DFT results

[rev-vdW-DF2] Ru(cyclo[C(CHCH3)CHCHCHCHCH]) adsorbed on Ru(0001): sum of net atomic Bader charges over the adsorbate = -0.44 e, adsorption-induced work function shift Δφ for a surface area of 1.02 nm² per adsorbate = -1.43 eV, highest harmonic vibrational frequency of the adsorbate = 3078 cm⁻¹
[rev-vdW-DF2] Mo(CO)6 adsorbed on Mo(110) precovered with 4.6 CO per nm², 1.75 nm² cell: sum of net atomic Bader charges over the adsorbate = -2.83 e, Δφ on adsorption = 0.05 eV, highest harmonic vibrational frequency of the adsorbate = 2044 cm⁻¹
[r²SCAN+rVV10] benzene adsorbed on Ir(111), with a quarter layer of O in fcc hollows (2×2), adsorbed as the whole molecule, 0.98 per square nanometre (remark: a bond of the surface opens): adsorbate charge state from Bader charge analysis (net charge, electron gain negative) = 0.55 e, ΔΦ = -1.04 eV
[rev-vdW-DF2] Al(CH3)3F on the Al/Ir-terminated (110) surface of IrAl: sum of net atomic Bader charges over the adsorbate = 0.03 e, adsorption-induced work function shift Δφ for a surface area of 1.02 nm² per adsorbate = -0.49 eV, highest harmonic vibrational frequency of the adsorbate = 3029 cm⁻¹
[r²SCAN+rVV10] AlCl3 adsorbed on hydroxylated monoclinic HfO2(-111), with 2.3 terminal OH and 2.3 bridging OH per nm², coverage 0.76 per nm², intact: adsorbate charge state from Bader charge analysis (net charge, electron gain negative) = 0.14 e, ΔE_vac on adsorption = 1.10 eV
[rev-vdW-DF2] CH3CCHC on the Co/Si-terminated (110) surface of CoSi2: sum of net atomic Bader charges over the adsorbate = -2.03 e, adsorption-induced work function shift Δφ for a surface area of 1.21 nm² per adsorbate = -0.24 eV, highest harmonic vibrational frequency of the adsorbate = 2992 cm⁻¹
[rev-vdW-DF2] CH3CHC adsorbed on Co(0001): sum of net atomic Bader charges over the adsorbate = -0.50 e, adsorption-induced work function shift Δφ for a surface area of 0.85 nm² per adsorbate = -0.51 eV, highest harmonic vibrational frequency of the adsorbate = 3002 cm⁻¹
[r²SCAN+rVV10] SiMe3(OH) adsorbed on bare anatase TiO2(101), coverage 0.86 per nm², intact: adsorbate charge state from Bader charge analysis (net charge, electron gain negative) = 0.07 e, ΔE_vac on adsorption = -0.79 eV
[r²SCAN+rVV10] H2 on the clean bixbyite Y2O3(111) surface, adsorbed as the whole molecule, 0.52 per square nanometre: adsorbate charge state from Bader charge analysis (net charge, electron gain negative) = -0.01 e, ΔE_vac on adsorption = -0.03 eV
[r²SCAN+rVV10] SiH4 at the mono-H-terminated Ge(111) surface, one H per topmost Ge, adsorbed as the whole molecule, 0.80 per square nanometre: adsorbate charge state from Bader charge analysis (net charge, electron gain negative) = -0.01 e, ΔE_vac on adsorption = 0.01 eV
[rev-vdW-DF2] Ni(iPr-dad) adsorbed on Ni/Si-terminated NiSi(111), iPr-dad: 1,4-diisopropyl-1,4-diazabutadiene: sum of net atomic Bader charges over the adsorbate = -1.25 e, adsorption-induced work function shift Δφ for a surface area of 1.54 nm² per adsorbate = -1.02 eV, highest harmonic vibrational frequency of the adsorbate = 3066 cm⁻¹
[r²SCAN+rVV10] Zr(NMe2)4 adsorbed on amorphous SiO2 with 4.1 Si-CH3 per nm², adsorbed as the whole molecule, 0.69 per square nanometre (remark: one small patch, and a learned potential made the glass): adsorbate charge state from Bader charge analysis (net charge, electron gain negative) = 0.03 e, ΔE_vac on adsorption = 0.12 eV
[r²SCAN+rVV10] AlCl3 on the bare InAs(110) surface, adsorbed as the whole molecule, 0.64 per square nanometre: adsorbate charge state from Bader charge analysis (net charge, electron gain negative) = -0.05 e, ΔE_vac on adsorption = 0.51 eV
[rev-vdW-DF2] CH3C(CH2)N adsorbed on the nitrogen-terminated (10-11) face of epsilon-phase TaN: sum of net atomic Bader charges over the adsorbate = -1.51 e, adsorption-induced work function shift Δφ for a surface area of 1.12 nm² per adsorbate = -0.07 eV, highest harmonic vibrational frequency of the adsorbate = 3057 cm⁻¹
[rev-vdW-DF2] SiCl(CH3)2 on Cu(111): sum of net atomic Bader charges over the adsorbate = -0.05 e, adsorption-induced work function shift Δφ for a surface area of 0.9 nm² per adsorbate = -0.41 eV, highest harmonic vibrational frequency of the adsorbate = 3023 cm⁻¹
[r²SCAN+rVV10] adsorbed TaCl5 on the clean (001) surface of C54-TiSi2, adsorbed as the whole molecule, 0.64 per square nanometre (remark: the thin slab distorts; the surface is metastable, as it has a lower form; at best metastable, as a reacted form is lower in r2SCAN+rVV10): adsorbate charge state from Bader charge analysis (net charge, electron gain negative) = -1.44 e, ΔΦ = 1.24 eV
[rev-vdW-DF2] CH2 adsorbed on W(110): sum of net atomic Bader charges over the adsorbate = -0.83 e, adsorption-induced work function shift Δφ for a surface area of 1.14 nm² per adsorbate = -0.18 eV, highest harmonic vibrational frequency of the adsorbate = 2994 cm⁻¹
[r²SCAN+rVV10] C2H4 at the mono-H-terminated Si(110) surface, one H per topmost Si, adsorbed as the whole molecule, 0.80 per square nanometre (remark: at best metastable, as a reacted form is lower in r2SCAN+rVV10): adsorbate charge state from Bader charge analysis (net charge, electron gain negative) = 0.00 e, ΔE_vac on adsorption = -0.03 eV
[rev-vdW-DF2] CHCHCCHCH adsorbed on Ni-terminated δ-Ni2Si(100) (axes b < a < c): sum of net atomic Bader charges over the adsorbate = -1.36 e, adsorption-induced work function shift Δφ for a surface area of 1.05 nm² per adsorbate = -0.57 eV, highest harmonic vibrational frequency of the adsorbate = 3019 cm⁻¹
[rev-vdW-DF2] cyclo[CCHCHCHCH]/RhSi(011) (MnP type, Si termination, axes b < a < c): sum of net atomic Bader charges over the adsorbate = -1.06 e, adsorption-induced work function shift Δφ for a surface area of 1.58 nm² per adsorbate = -0.36 eV, highest harmonic vibrational frequency of the adsorbate = 3126 cm⁻¹
[rev-vdW-DF2] Al(N(CH3)2)3Cl* on Al3Sc(111) with mixed Al/Sc termination: sum of net atomic Bader charges over the adsorbate = -1.16 e, adsorption-induced work function shift Δφ for a surface area of 2.03 nm² per adsorbate = -0.50 eV, highest harmonic vibrational frequency of the adsorbate = 3058 cm⁻¹
[r²SCAN+rVV10] CF2/α-Al2O3(0001) (clean surface), adsorbed as the whole molecule, 0.73 per square nanometre (remark: at best metastable, as a reacted form is lower in r2SCAN+rVV10): adsorbate charge state from Bader charge analysis (net charge, electron gain negative) = -0.19 e, ΔE_vac on adsorption = -0.10 eV
[rev-vdW-DF2] Ti(CH3CH(CH3)OH)(CH3CH(CH3)O)N adsorbed on N/Ti-terminated TiN(100): sum of net atomic Bader charges over the adsorbate = -0.24 e, adsorption-induced work function shift Δφ for a surface area of 1.34 nm² per adsorbate = -0.43 eV, highest harmonic vibrational frequency of the adsorbate = 3020 cm⁻¹
[rev-vdW-DF2] atomic H adsorbed on Si-terminated tetragonal MoSi2(112) precovered with 7.3 H per nm², 1.24 nm² cell: sum of net atomic Bader charges over the adsorbate = -0.63 e, Δφ on adsorption = -0.01 eV, highest harmonic vibrational frequency of the adsorbate = 2047 cm⁻¹
[rev-vdW-DF2] Ni(CH3)Cl on the Al/Ni-terminated (110) surface of NiAl: sum of net atomic Bader charges over the adsorbate = -1.04 e, adsorption-induced work function shift Δφ for a surface area of 0.94 nm² per adsorbate = -0.21 eV, highest harmonic vibrational frequency of the adsorbate = 2959 cm⁻¹
[r²SCAN+rVV10] acetic acid adsorbed on bare Cu2O(111), coverage 0.81 per nm², intact: adsorbate charge state from Bader charge analysis (net charge, electron gain negative) = 0.02 e, ΔE_vac on adsorption = -0.67 eV
[rev-vdW-DF2] COH/TaSi2(10-12) (Si-terminated): sum of net atomic Bader charges over the adsorbate = -1.28 e, adsorption-induced work function shift Δφ for a surface area of 1.53 nm² per adsorbate = -0.09 eV, highest harmonic vibrational frequency of the adsorbate = 3578 cm⁻¹
[r²SCAN+rVV10] SiCl4 adsorbed on hydroxylated monoclinic ZrO2(-111), with 2.3 terminal OH, 2.3 bridging OH and 2.3 H2O per nm², adsorbed as the whole molecule, 0.75 per square nanometre (remark: at best metastable, as a reacted form is lower in r2SCAN+rVV10; a bond of the surface opens): adsorbate charge state from Bader charge analysis (net charge, electron gain negative) = 0.05 e, ΔE_vac on adsorption = 0.92 eV
[rev-vdW-DF2] CCC on Rh(211): sum of net atomic Bader charges over the adsorbate = -0.80 e, adsorption-induced work function shift Δφ for a surface area of 1.07 nm² per adsorbate = 0.11 eV, highest harmonic vibrational frequency of the adsorbate = 1282 cm⁻¹
[rev-vdW-DF2] COOH/RuAl(100) (Al-terminated): sum of net atomic Bader charges over the adsorbate = -1.00 e, adsorption-induced work function shift Δφ for a surface area of 1.07 nm² per adsorbate = -0.10 eV, highest harmonic vibrational frequency of the adsorbate = 3452 cm⁻¹
[r²SCAN+rVV10] hexafluoroacetylacetone (enol) adsorbed on diamond(100)-(2×1), with one H on each dimer atom, adsorbed as the whole molecule, 0.99 per square nanometre: adsorbate charge state from Bader charge analysis (net charge, electron gain negative) = -0.04 e, ΔE_vac on adsorption = 0.05 eV
[r²SCAN+rVV10] O2 adsorbed on β-Si3N4(0001) with 6.0 OH and 6.0 NH per nm², coverage 0.67 per nm², intact (remark: the surface is metastable, as it has a lower form): adsorbate charge state from Bader charge analysis (net charge, electron gain negative) = -0.01 e, ΔE_vac on adsorption = -0.04 eV, absolute Hirshfeld spin moment of the adsorbate = 1.98 μB